We ran PBE+D3(BJ) on a sheet of BiSbSeTe2 (R3m) (3 layers) and found that its mean nearest-neighbour distance is 3.014 angstrom, its thickness t measured between outermost atomic centres is 26.92 angstrom and its average interlayer spacing is 9.889 angstrom.

We ran PBE+D3 on S(Se) (q = 0) (site 1 of 5) in monoclinic ordered InSe0.625S0.375 (Pm, No. 6) (32-atom cell, μi = μi(pure element)) (remark: doubtful: it includes the strain energy of another functional's geometry) and found that its formation enthalpy is -0.2 eV.

We ran PBEsol on a neutral Si vacancy in Mg2Si (Fm-3m) (24-atom cell) (remark: doubtful: the moment doesn't fit the electron count, so bands are partly filled on this k-mesh) and found that its net spin magnetisation per cell is 0.718 μ_B and its largest on-site spin moment is 0.011 μ_B.

When rhombohedral ordered Mg0.5Zn0.5Se (R-3m, No. 166) is calculated with r²SCAN, the volume is 20 Å3/atom.